Simulation summary

| Formula | Symmetry | Method | Bulk elastic modulus [GPa] |
|---|---|---|---|
| As4Se3 | R-3m | r2SCAN+D4 | 38 |